Calculated properties

Within HSE06, tetragonal AgIn3Sb2Te2 [P-4m2] is found to have a ΔEf of -0.32 eV atom⁻¹.

rhombohedral Cd2P2Se6 [R-3] was studied in vdW-DF-cx, where its cell volume per atom equals 24.2 Å³ per atom.